First-principles data

| compound | space group | system | method | remark | result |
|---|---|---|---|---|---|
| Sr₂RhTaO₆ | I4/m | vanadium replacing Rh | r²SCAN with HSE06 band edges | - | zero-phonon transition energy for hole capture by the q = 0 defect 1.73 eV; reorganisation energy λ for hole capture by a centre of charge 0 0.59 eV; mean energy of the phonons coupled to hole capture by a centre of charge 0 75 meV; lower-bound Huang-Rhys factor for capture of a hole by the defect with charge 0 7.9; classical hole capture barrier (q = 0) 0.55 eV; PL peak position for radiative hole capture by the 0 charge state 1.14 eV |
| NaBaP₃O₉ | P2₁2₁2₁ | V(O), site 4a at 0.18 0.69 0.13 | r²SCAN with HSE06 band edges | further charges may be stable | ZPL of the conduction-band-to-defect transition (initial charge state +2) 4.42 eV; E_rel (e⁻ capture at q = +2) 3.61 eV; average vibrational quantum for electron capture by a centre of charge +2 13 meV; Huang–Rhys factor S (lower bound, electron capture, q = +2) 280.5; classical barrier height Eb for radiationless electron capture at defect charge +2 0.05 eV |